Simulation summary

Q: What does r²SCAN+rVV10//rev-vdW-DF2 give for the reaction Ni(CH2CHCH2)2* → Ni(CH2CHCH2)* + CH2CHCH2* on Ni/Si-terminated NiSi(111) precovered with 7.8 Ni per nm² (1.16 nm² cell) (remark: the same calculation in rev-vdW-DF2 missed its lab check on clean surfaces' barriers; an adsorbed state may be short-lived; the barrier may be far too high, as the path may not begin at the reactant's lowest pose)?
A: The activation barrier relative to the adsorbed reactant is 0.52 eV.

Task: estimate the HISS result for an O vacancy near the interface of amorphous SiO2 on β-Ga2O3(-201) (5.7 Å into the amorphous SiO2 from interface 1, at a site bonded to 2 Si) (remark: one site in one model; not converged with the cell's size; the same calculation in HSE06 missed its lab check).
Answer: U_eff = E(q+1) + E(q−1) − 2E(q) at q = +1 -1.96 eV